Compound, Symmetry, Method, Remark, ΔH_mix relative to MgZn4S3Se2 (I-4m2) and MgHg4S3Se2 (I-4m2) [meV/atom]
ordered Mg0.2Zn0.1Hg0.7S0.6Se0.4, C2, PBEsol, -, 0.744
ordered Mg0.2Zn0.4Hg0.4S0.6Se0.4, C2, N12, doubtful: it includes the strain energy of another functional's geometry, 4.067